Calculated properties

* GaP (space group F-43m), Ni on Ga's site at the P core of the 90° Shockley partial, Burgers vector 1/6⟨112⟩, line along ⟨110⟩, glide plane (111), core structure: glide set, with the double-period reconstruction, one defect per 15.4 Å of line: r²SCAN (remark: not checked against measurements; includes the potential of a charged line, which depends on the cell) transition level above the bulk valence band (-1/-2, at the core) 0.71 eV
* AlN (space group No. 186), Al-site Co at an a-type TED, Burgers vector 1/3⟨11-20⟩, line along [0001], glide plane (1-100), core structure: 4 ring, one defect per 10.0 Å of line: HSE06 on r2SCAN geometries (remark: not checked against measurements) transition level above the bulk valence band (-1/-2, in the bulk) 5.55 eV
* ZnTe (space group No. 216), H_i at the Te-terminated core of the 30° Shockley partial, Burgers vector 1/6⟨112⟩, line direction ⟨110⟩, glide plane (111), lowest-energy core found, one defect per 17.3 Å of line: r²SCAN (remark: not checked against measurements) transition level above the bulk valence band (+1/-1, in the bulk) 0.82 eV
* GaAs (space group No. 216), substitutional O on the As site at the Ga-core undissociated 60° dislocation, Burgers vector 1/2⟨110⟩, line along ⟨110⟩, glide plane (111), core structure: glide set, with a 5/7 ring and a single period, one defect per 16.0 Å of line: HSE06 on r2SCAN geometries (remark: not checked against measurements; includes the potential of a charged line, which depends on the cell) transition level above the bulk valence band (+1/-1, at the core) 0.43 eV
* Si (space group No. 227), substitutional Au on the Si site at a perfect 60° dislocation, Burgers vector 1/2⟨110⟩, line along ⟨110⟩, glide plane (111), core structure: glide set, with a 5/7 ring and its core atoms paired along the line, one defect per 15.4 Å of line: r²SCAN (remark: not checked against measurements) transition level above the bulk valence band (+1/0, in the bulk) 0.14 eV, transition level above the bulk valence band (0/-1, in the bulk) 0.50 eV
* BAs (space group No. 216), substitutional Si on the B site at the As-core 30° Shockley partial, Burgers vector 1/6⟨112⟩, line along ⟨110⟩, glide plane (111), core structure: glide set, with its core atoms paired along the line, one defect per 13.5 Å of line: HSE06 on r2SCAN geometries (remark: not checked against measurements; includes the potential of a charged line, which depends on the cell) transition level above the bulk valence band (+1/-1, at the core) 0.72 eV
* SiC (space group No. 216), substitutional Be on the Si site at the C-core 90° Shockley partial, Burgers vector 1/6⟨112⟩, line along ⟨110⟩, glide plane (111), core structure: glide set, with the double-period reconstruction, one defect per 12.3 Å of line: r²SCAN (remark: not checked against measurements) transition level above the bulk valence band (0/-1, at the core) 0.81 eV, transition level above the bulk valence band (-1/-2, at the core) 1.67 eV, transition level above the bulk valence band (0/-1, in the bulk) 0.18 eV, transition level above the bulk valence band (-1/-2, in the bulk) 0.92 eV
* CdTe (space group No. 216), substitutional Na on the Cd site at the Te-core 30° Shockley partial, Burgers vector 1/6⟨112⟩, line direction ⟨110⟩, glide plane (111), lowest-energy core found, one defect per 18.5 Å of line: HSE06 on r2SCAN geometries (remark: not checked against measurements; includes the potential of a charged line, which depends on the cell) transition level above the bulk valence band (+1/-1, at the core) 1.15 eV